{"compound": "In2IClBr4", "space_group": "P1", "method": "DFT (LDA)", "remark": "doubtful: it includes the strain energy of another functional's geometry", "alloy formation enthalpy from the Cm parent compounds InClBr2 and InIBr2 [meV atom⁻¹]": 0.789}